DFT results

* strontium barium lead sulfide (Sr2BaPbS4) in P2/m: mBEEF average electron effective mass 0.45 m0
* B2 ScRu in Pm-3m: LDA N(E) within ~0.4 eV of EF 0.874 states/eV per atom, G_Hill 60.67 GPa, VRH-averaged elastic modulus E 162.6 GPa, second-order elastic constant C11 279.7 GPa, second-order elastic constant C12 114.0 GPa, second-order elastic constant C44 49.15 GPa [observed: Young's modulus = 155 GPa (B2)]
* intermetallic W3Rh in Fm-3m: BEEF-vdW (remark: without LO-TO splitting) top zone-centre optical mode 172 cm^-1
* intermetallic Ba2Zn3Sn in Pmm2: HSE06 (remark: doubtful: it includes the strain energy of another functional's geometry) formation energy per atom -0.34 eV per atom
* intermetallic Sr2MgAu in Amm2: HSEsol calculated band gap Eg 0.00 eV
* magnesium zinc oxide (MgZn2O3) in Immm: LAK (remark: doubtful: it includes the strain energy of another functional's geometry) formation energy per atom -2.10 eV per atom
* NbWRu6Si4 in I4/mmm, +1% uniaxial strain along [001]: PBEsol N(E) within ~0.4 eV of EF 0.524 states/eV per atom, strain energy per atom 1.397 meV/atom, uniaxial stress (tension positive) 2.955 GPa
* CuIrGeS4 in Imma: HSE06 calculated direct band gap 1.425 eV
* intermetallic BaMgZnGa2 in I-4m2: MS-B86bl (remark: doubtful: it includes the strain energy of another functional's geometry) formation energy per atom -0.33 eV per atom
* platinum nickel sulfide (PtNiS4) in C2/m: rVV10 V/N 17.7 Å^3/atom
* silver cadmium thallium selenide (AgCd2TlSe4) in I-42m: optB88-vdW formation energy per atom -0.37 eV per atom
* intermetallic VTa2W3 in P4/mmm, fixed TiTa2W3 cell: PBEsol calculated band gap Eg 0.00 eV
* intermetallic Ni5AuSn6 in R-3, at 8 gigapascals: PBEsol V/N 16.7 Å^3/atom
* intermetallic Sr2PtCu in R3m, fixed Sr2NiCu cell: r²SCAN lowest zone-centre optic mode frequency (negative when imaginary) 79.32 cm^-1
* potassium gold fluoride (KAuF6) in R-3: SevenNet-0+D3(BJ) (machine-learned potential) second-order elastic constant C44 5.90 GPa, polycrystalline Poisson's ratio ν (Hill average) 0.305, longitudinal wave velocity of the polycrystalline aggregate 2.493 km/s, transverse elastic wave velocity in the polycrystal 1.320 km/s, θD from elastic constants 175.7 K
* intermetallic V4W in R-3m: HSE06 (remark: without LO-TO splitting) top zone-centre optical mode 259 cm^-1
* cesium aluminum hydride (Cs2AlH5) in P4/mmm: vdW-DF3-opt1 formation energy per atom -0.35 eV per atom
* ZrSnPtS6 in P3m1: LDA (VWN) calculated band gap Eg 0.50 eV
* indium aluminum antimonide (In4AlSb5) in Imm2: PET-MAD-S 1.6 (machine-learned potential) V/N 33.8 Å^3/atom
* Ba2Mn2FeCoP4 in C222: PBEsol V/N 17.4 Å^3/atom
* beryllium oxide (BeO) in P4_2/mnm: PBEsol bulk modulus K 204 GPa [observed: BeO (P63mc): bulk modulus = 224.4 GPa (ground-state structure, not zinc-blende)]
* zirconium oxide (Zr3O) in R-3c: r²SCAN N(E) within ~0.2 eV of EF 0.375 states/eV per atom
* intermetallic CoGa in P2_13: AM05 N(E) within ~0.2 eV of EF 0.976 states/eV per atom, highest spin moment of any atom 0.000 μ_B
* hafnium tantalum vanadium silicide (HfTaVSi6) in P2: r²SCAN formation energy per atom -0.43 eV per atom